iron interstitial (Fe_i) in the vicinity of the Si(001)–SiO₂ interface (structural model 2), 1.5 Å into Si, measured from interface 1, 4 O bonds (q = +2), 6 Si bonds (q = -2) / HISS (remark: one site in one model; includes a wider rearrangement of the stack; its rebonding leaves an atom further out short of a bond; the defect moves or rebonds away from this site) / effective correlation energy U (charge -1) 0.34 eV
interstitial O near the interfaces of HfO₂ over SiO₂ on Si(110), 1.1 Å into the amorphous HfO2 from interface 3, the second interface of SiO2 with HfO2, bonded to 3 Hf + 1 O at charge 0, bonded to 2 Hf at charge -2 / TASK (remark: one site in one model; its depth differs with its charge; the same calculation in HSE06 missed its lab check) / effective correlation energy U (charge -1) 0.13 eV
V_Ga near the interface of pseudomorphic Al₀.₅Ga₀.₅N on GaN(0001), Al₀.₅Ga₀.₅N side of interface 2, which is the N-polar (0001̄) face of GaN, 1.0 Å in, 4 N nearest neighbours / HISS (remark: one site in one model; the defect moves or rebonds away from this site; the same calculation in HSE06 missed its lab check) / effective correlation energy U (charge +3) 0.87 eV
a C vacancy near the interface of SiO2 on 4H-SiC(1-100), 3.7 Å into the 4H-SiC from interface 1, at a site bonded to 4 Si / DFT (r2SCAN) (remark: one site in one model; the same calculation in HSE06 missed its lab check) / effective correlation energy U (charge +1) 0.42 eV / effective correlation energy U (charge 0) 0.94 eV / effective correlation energy U (charge -1) 0.18 eV
substitutional Ga on the Si site near the interface of SiO₂ on the polar faces of GaN, depth 1.3 Å in a-SiO₂ from interface 2 with the N face (0001̄) of GaN, site with 1 N and 3 O neighbours / HISS (remark: one site in one model; involves a charge at which the stack's own anions bond to each other; the same calculation in HSE06 missed its lab check) / effective correlation energy U (charge 0) -1.12 eV
O interstitial in amorphous InGaZnO₄ (cooling rate 270 K/ps), at a site where it rests at charge 0 as a peroxide ion, with O bonded to Ga at 1.84 Å, Zn at 2.01 Å, and O bonded to In at 2.13 Å / HSE06 (relaxed in HSE06) (remark: a learned potential made the glass; not checked against measurements, and a related check on crystals missed; one site in one model; a lower form of another sort isn't counted) / effective correlation energy U -0.69 eV
silicon vacancy (V_Si) near the interface of SiO₂ with (001)-oriented Si₀.₇₅Ge₀.₂₅ coherently strained to silicon, in the Si₀.₇₅Ge₀.₂₅, 5.0 Å away from interface 1, site bonded to 1 germanium and 3 silicon atoms / DFT (r2SCAN) (remark: one site in one model; a nearby site is lower; a lower state of another sort isn't counted; not converged with the cell's size; the same calculation in HSE06 missed its lab check) / effective correlation energy U (charge +1) 0.40 eV / effective correlation energy U (charge 0) 0.23 eV / effective correlation energy U (charge -1) 0.45 eV